Simulation summary

- Si(110) with a single fluorine atom chemisorbed on each first-layer silicon atom, etch step F2(g) → F (on the site's neighbour Si) + F (on the site's own Si), with the surface's Si-Si parted (the first reaction of F2 near the Si-Si back bond of (*Si)(*SiF)2SiF), 1.25 nm² surface cell: r2SCAN+rVV10 (remark: its k-points omit Γ, so the gap may be too wide) HOMO level of the slab before the etch step (E_vac = 0) -7.02 eV, slab conduction band minimum (CBM) including surface states, relative to vacuum, before reaction -5.02 eV
- Ge/Ti co-substituted Hf0.5Zr0.5O2 (monoclinic, P21/c) with cation fractions of 3.12% and 3.12%, respectively, fully relaxed, single Hf15Zr15GeTiO64 SQS: GGA-PBEsol (remark: not checked against measurements) energy relative to the polar orthorhombic Pca2_1 phase -55.8 meV per formula unit
- 4H-carborundum in P63mc, Be_Si-F_C, ground-state structure at each charge state q: HSE (remark: not checked against measurements) lowest eigenvalue of the elastic dipole tensor in charge state +1, with the Fermi level at the VBM (positive for lattice expansion) 0.5 eV, intermediate principal value of the force dipole tensor (elastic dipole, positive for dilation of the crystal) in the +1 charge state, EF at the valence band top 0.6 eV, maximum eigenvalue of the elastic dipole tensor Pij for q = +1 and EF = E_VBM (positive = expansive) 5.7 eV
- InGaZnO4 (amorphous, surface OH: 6.9 nm⁻²), band of the rock of CH2 bonded to C and Zn (mixed with the rock of CH3 bonded to C; one mode per cell) at the reacting site after the step O-H* + ZnEt2 → O-ZnEt* + C2H6, cell area 1.2 nm²: GGA-PBEsol (remark: not checked against measurements; one small patch, and a learned potential made the glass; the product may have lower forms; rough, from few k-points) infrared band strength per cell, summed over the two in-plane axes 29 km/mol
- chlorinated m-HfO2(-111) with 2.3 singly coordinated and 6.9 bridging Cl per nm², recoil ejection of Cl from the surface, θ = 50° from the outward normal, φ random over open azimuths, highest atom Cl bound to the surface by 1 Cl-Hf bond, 1.31 nm² cell, T = 0 K: r2SCAN molecular dynamics (remark: not checked against measurements; a weaker kick sends it skimming sideways, and might free it in the end; from the kinematics of one elastic head-on hit from behind, so not a sputtering threshold) He ion energy at which the maximum energy transfer equals the threshold recoil energy 24.5 eV, Ne ion energy at which the maximum energy transfer equals the threshold recoil energy 9.64 eV, Ar ion energy at which the maximum energy transfer equals the threshold recoil energy 8.95 eV, Kr ion energy at which the maximum energy transfer equals the threshold recoil energy 10.7 eV, Xe ion energy at which the maximum energy transfer equals the threshold recoil energy 13.3 eV, electron beam energy at the knock-on threshold 128 keV
- bare, unpassivated amorphous Al2O3, surface O atom (bonded to 3 Al; 3.2 Å below the adsorbate-free surface's top heavy atom) beside reacted EtOH (split into C2H5O (on Al) and H (on O)), at a coverage of 0.90/nm²: r2SCAN+rVV10 (remark: one small patch, and a learned potential made the glass; other products may be lower) shortest O–Al bond length 1.80 Å, largest bonded O–Al distance 1.96 Å
- Au_W substitutional defect in amorphous W36Si14N50, arithmetic mean over sites: PBEsol on r2SCAN geometries (remark: not checked against measurements; a learned potential made the glass; some hops differ from the host atom's; only 2 sites gave a value; sites were chosen for an easy hop of the host's atom) E_bind to an adjacent W vacancy (> 0 for attraction) 0.73 eV
- Si2H6* → SiH3SiH2* + H* on Si-terminated NbSi2(10-12) with 13.7 Si/nm² preadsorbed, surface cell area 1.53 nm²: RPBE//rev-vdW-DF2 (remark: the layer has a lower arrangement that the search missed; the reactant is unbound in this method, so this means little) intrinsic activation energy of the surface step, from the adsorbed reactant 0.75 eV
- β-Si3N4 in P63/m, Ge on Si's site next to P on Si's site, net spin 0 μB at charge -1 and 1 μB at charge -2, in a metastable form at charge -2: r2SCAN + one-dimensional multiphonon theory with HSE06 coupling (remark: it has rearranged away from the named sites; one charge is never the lowest (negative U); such values missed their lab check badly, and real capture can be far faster) σn (direct multiphonon, 300 K, q = -1) 9.7e-20 cm²
- unmodified silver (111), ordered monolayer of the phosphonic acid C11H23O3P (R-PO(OH)2 → RPO3H* + ½ H2, R = undec-10-enyl), packing density 4.63 molecules/nm², 1 per supercell: rev-vdW-DF2 (remark: this kind of calculation missed its lab check; such tilts were far too large) off-normal tilt of the molecular chains 37 degrees
- Ta((CH3)3CN) adsorbed on Al-terminated Al3Ta(110) precovered with 17.2 Al per nm², surface cell area 1.4 nm²: RPBE//rev-vdW-DF2 (remark: the same calculation in rev-vdW-DF2 missed its lab check on clean surfaces; the surface itself rearranges; the layer rearranges into a higher form than its reference, and a lower one may exist; an adsorbed state may be short-lived) formation energy w.r.t. Ta(s) + CH4(g) + NH3(g) + H2(g) 4.82 eV, adsorption energy relative to that on the clean surface (positive = destabilized) 0.50 eV
- bare p(2×2) buckled-dimer (100) surface of germanium modified by adding 0.8 oxygen atoms per square nanometer, recoil ejection of O from the surface, single trajectory, topmost O bonded to 2 Ge atoms of the slab and given 7.036 eV of kinetic energy along the outward normal, 1.28 nm² supercell, T = 0 K: r2SCAN molecular dynamics O kinetic energy perpendicular to the surface at 82.37 fs 0.48 eV
- reaction AlH(CH3)2* → Al(CH3)2* + H* on Al-terminated γ-TiAl(110) precovered with 4.4 N(CH3)2 per nm², surface cell area 1.37 nm²: RPBE//rev-vdW-DF2 (remark: this method puts whole depositions too far uphill; the layer rearranges into a higher form than its reference, and a lower one may exist; an adsorbed state may be short-lived) ΔE_rxn (species adsorbed separately) -1.12 eV
- Ir(Pt) Σ11 (113)/[1-10] symmetric tilt grain boundary, fcc Ir host with Pt at the boundary, 1 solute atom per 0.86 nm²: GGA-PBEsol (remark: the same calculation in r2SCAN missed its lab check) lowest segregation energy, referenced to a substitutional site in bulk Ir (negative values favour segregation) -0.18 eV
- ZnF2(110) with a single ZnF2 unit added, ligand transfer F* + SiCl2(CH3)2 → Cl* + SiFCl(CH3)2, which hands Cl to the added Zn atom (originally bonded to 5 F), 1.65 nm² surface cell: r2SCAN+rVV10 net Bader charge on the reacting Zn atom at the saddle point 1.46 e, net Bader charge on the reacting F atom at the saddle point -0.80 e, net Bader charge on the reacting Si atom at the saddle point 2.92 e, net Bader charge on the reacting Cl atom at the saddle point -0.70 e
- cubic yttrium sesquioxide, point defect Sb_Y, 6-fold O-coordinated Y site, mean distance 2.28 Å, total magnetic moment 0 μB for q = -2 and 1 μB for q = -3: HISS (remark: it has rearranged away from the named sites; one charge is never the lowest (negative U); the host itself traps this carrier about as well; this method missed its lab check) triple acceptor level (2-/3-) above Ev 6.13 eV, triple acceptor level (2-/3-) below Ec 0.29 eV
- hydroxylated MgO(111) (13.1 bridging OH/nm²) after OH → F exchange at 6.6 sites per nm², 0.92 nm² surface cell: HSE06//r2SCAN+rVV10 ΔE_vac vs. the unmodified surface (referenced to the potential deep in the slab) 1.93 eV
- Lu-doped antipolar orthorhombic Pbca Hf0.5Zr0.5O2 with 6.25% Lu on the cation sites and 1.56% charge-compensating O vacancies on the O sites, epitaxial constraint: polar phase (001), biaxial strain +2%, orientation of lowest energy for this phase, 1 SQS, Hf15Zr15Lu2O63: r2SCAN+rVV10 effective coordination number (ECN) of O 3.4, average first-shell bond length of O 2.153 Å
- ordered GeSe0.75S0.25 in P-1, point defect I_S, alloy with ordered site occupancies, growth conditions best suited to forming the defect, μ_I − μ_I(elemental) = -1.06 eV, μ_S − μ_S(elemental) = -0.6 eV: r2SCAN+rVV10 with HSE06 band edges (remark: not converged with the cell's size; not checked against measurements) ΔEf(q = +1) with the Fermi energy at the VBM 0.83 eV, formation energy with the Fermi level at midgap 1.55 eV
- aqueous cleavage of the Ti-N bond of Ti(OH)3-NHTi(OH)3 (a cluster model of the oxidised surface of a nitride of Ti) by oxalic acid, 3 extra explicit H2O, [etchant] = 1 M, incoming ligand coordinates to the metal first: ωB97M-V/C-PCM//B3LYP-D4 (remark: this method missed its lab check; includes the metal's uptake of water; the metal may hold too few waters; forms with a further bridge, which can be much lower, were left out) ΔG(separated reactants → product complex) at 25 °C -178.2 kJ/mol
- prereaction complex for the insertion SiCl(CH3)3(g) + SiHCl(g) → CH3SiHClSiCl(CH3)CH3(g), singlet state: PW6B95-D3(BJ)//ωB97X-D3(BJ) (remark: not checked against measurements) ΔH(298 K) relative to separated reactants -39.1 kJ/mol
- a bilayer of GaSe-type In2SSe (S-In-In-Se from the bottom) in AbbA BccB stacking, sites lettered from the bottom, anions in capitals: r2SCAN+rVV10 van der Waals gap (distance between facing atomic planes) 3.068 Å, rigid-layer shear mode frequency 13.8 1/cm, layer-breathing mode (LBM) frequency for rigid layers 24.3 1/cm
- aqueous-phase scission of the titanium–oxygen bond in Ti(OH)3-OTi(OH)3 (a molecular model for TiO2) by the Cl⁻ ion, 3 extra explicit H2O, [etchant] = 1 M, incoming ligand coordinates to the metal first: PBE0-D3(BJ)/SMD//B3LYP-D4 (remark: this method missed its lab check; includes the metal's uptake of water; the metal may hold too few waters; forms with a further bridge, which can be much lower, were left out) activation free energy from the separated reactants to the first transition state (Ti–Cl bond formation) at 25 °C 62.7 kJ/mol, G(intermediate) − G(separated reactants) at 25 °C (bond intact, new non-aqua ligand on the metal) 39.9 kJ/mol, ΔG‡(TS2) with respect to the separated reactants for Ti–O bond scission at 25 °C 45.2 kJ/mol, ΔG(separated reactants → product complex) at 25 °C 54.9 kJ/mol
- gas-phase dissociative ionization e⁻ + PdH(hfac) → Pd(hfac)⁺ + H + 2 e⁻, hfac: hexafluoroacetylacetonato: B2GP-PLYP-D3(BJ)//ωB97X-D3(BJ) (remark: not checked against measurements) 0 K thermochemical limit for the reaction 10.94 eV
- gaseous ScCl2(NHtBu)⁺, doublet, rearranged, cation of: (tert-butylamido)dichloroscandium: ωB97X-D3(BJ) shortest scandium–chlorine distance 2.234 Å, Sc–N separation 2.180 Å
- surface reaction SiHN(CH3)2_ads → N(CH3)2_ads + SiH_ads at the Si/Ti-terminated (0001) surface of Ti5Si3: harmonic transition-state theory on RPBE//rev-vdW-DF2 (remark: the program warned about an electronic state) log10 of the forward rate constant in s⁻¹ at 200 °C 3.6, log10 of the forward rate constant in s⁻¹ at 300 °C 5.4, log10 of the forward rate constant in s⁻¹ at 400 °C 6.6, log10 kb (s⁻¹ per site, unit coverages) at 300 °C 7.1
- amorphous Ga-Zn oxide (Ga:Zn = 1:1), O atom (bonded to 3 Ga; 3.65 Å from the defect) at interstitial H (charge -1; as H on metal; nearest metals Zn at 1.7 Å, Zn at 1.7 Å, Zn at 3.2 Å, Ga at 3.3 Å and Ga at 3.3 Å): r²SCAN (remark: such values missed their lab check; a learned potential made the glass; usually not the lowest form at this charge) ¹⁷O NMR quadrupolar coupling parameter C_Q 5.41 MHz, electric field gradient asymmetry parameter 0.33
- SiH3SiH2* → SiH3* + SiH2* on the Ni/Si-terminated NiSi(010) surface (b < a < c): harmonic transition-state theory on rev-vdW-DF2 (remark: this method missed its lab check on barriers; further bonds break past the saddle) log10 of the forward rate constant in s⁻¹ at 200 °C 9.7, log10 of the forward rate constant in s⁻¹ at 300 °C 10.2, log10 of the forward rate constant in s⁻¹ at 400 °C 10.6
- reaction MoH2Cp2* + H* → MoHCp2* + H2* on Mo/Si-terminated tetragonal MoSi2(110): r2SCAN+rVV10//rev-vdW-DF2 (remark: this method puts whole depositions too far uphill) ΔE_rxn (species adsorbed separately) 0.13 eV
- wurtzite aluminium nitride, S_N-Sc_Al, ground-state structure at each charge state q: r²SCAN (remark: not checked against measurements) lowest eigenvalue of the elastic dipole tensor in charge state +1, with the Fermi level at the VBM (positive for lattice expansion) 23.9 eV, intermediate principal value of the force dipole tensor (elastic dipole, positive for dilation of the crystal) in the +1 charge state, EF at the valence band top 25.3 eV, maximum eigenvalue of the elastic dipole tensor Pij for q = +1 and EF = E_VBM (positive = expansive) 25.3 eV
- interstitially incorporated C close to where the SiO2 film meets the 4H-SiC(11-20) substrate, bonded to 1 C + 3 Si at q = +2 and 1 C + 3 Si at q = -2, 4H-SiC, 0.7 Å from interface 2: r²SCAN (remark: one site in one model; includes a wider rearrangement of the stack; the defect moves or rebonds away from this site; not converged with the cell's size; the same calculation in HSE06 missed its lab check) trap energy ET − EV for the 0/-2 transition, with EV of 4H-SiC 1.97 eV
- gaseous MnCp(CO)2(CNMe), name: dicarbonyl(cyclopentadienyl)(methyl isocyanide)manganese: G0W0@ωB97X-D3(BJ)//ωB97X-D3(BJ) (remark: not checked against measurements) binding energy of occupied level 1 counted down from the HOMO, degenerate levels counted once 6.9 eV, binding energy of occupied level 2 counted down from the HOMO, degenerate levels counted once 7.1 eV, binding energy of occupied level 3 counted down from the HOMO, degenerate levels counted once 7.4 eV, binding energy of occupied level 4 counted down from the HOMO, degenerate levels counted once 9.2 eV, binding energy of occupied level 5 counted down from the HOMO, degenerate levels counted once 12.4 eV, binding energy of occupied level 6 counted down from the HOMO, degenerate levels counted once 12.6 eV